Compound, System, Method, Remark, Result
"Si0.5Ge0.5(100) with Si–OH and Ge–H on every dimer, alternating between the two sides of the row", "etch step (*Ge)(*GeH)(*Si)Si(OH) + HCl(g) → (*Ge)(*GeH)SiCl(OH) + *SiH (HCl breaking the Si-Si back bond), Si site, nearest neighbors before the step: O 1.66 Å, Si 2.36 Å, Ge 2.40 Å, Ge 2.47 Å, bond broken: 2.36 Å, cell area: 1.22 nm²", r²SCAN+rVV10, one random arrangement of the alloy, zero-point correction to the activation barrier (from the adsorbed state) -0.08 eV; zero-point correction to the transition-state energy (relative to the separated reactants) -0.02 eV; zero-point correction to the adsorption energy before reaction 0.06 eV; zero-point correction to the reaction energy (from the separated reactants to the product) 0.09 eV
Mo(110) with 3.6 O per nm² on its terrace, "etch step *MoO + *O → MoO2(g) (the Mo is an adatom, and takes O from the terrace), 1.12 nm² cell", r²SCAN+rVV10, -, zero-point correction to the activation barrier -0.02 eV
"Si(111), with one H on each top Si atom", "etch step (*Si)3Si(NH2) + HCl(g) → (*Si)2SiCl(NH2) + *SiH (HCl breaking the Si-Si back bond), 1.15 nm² cell", r²SCAN+rVV10, -, zero-point correction to the activation barrier (from the adsorbed state) -0.08 eV; zero-point correction to the transition-state energy (relative to the separated reactants) -0.01 eV; zero-point correction to the adsorption energy before reaction 0.07 eV; zero-point correction to the reaction energy (from the separated reactants to the product) 0.08 eV
otherwise clean (2×4)-reconstructed (001) surface of InP with mixed dimers, "reaction AsH3(g) + CH3* → AsH2* + CH4(g) (exchange with a surface group; the molecule's H atom bonds to the surface group's C atom, and the rest of the molecule stays on the surface) at a surface In atom, H on an adjacent P, 2.77 nm² surface cell", r²SCAN+rVV10, -, zero-point correction to the activation barrier (from the adsorbed state) -0.07 eV; zero-point correction to the transition-state energy (relative to the separated reactants) -0.03 eV; zero-point correction to the adsorption energy before reaction 0.03 eV; zero-point correction to the reaction energy (from the separated reactants to the separated products) 0.08 eV